Simulation summary

WC-type NbN (P-6m2), dilute Sb solute by r²SCAN → heat of solution of Sb on N's site 7.80 eV, heat of solution of Sb on N's site at saturation 8.03 eV, change of volume by one atom of Sb on N's site 21.6 Å³
Mg4VO5 (I4/m) by r2SCAN+rVV10 → density 4.03 g/cm³, energy above competing phases 25 meV/atom, cohesive energy 5.50 eV/atom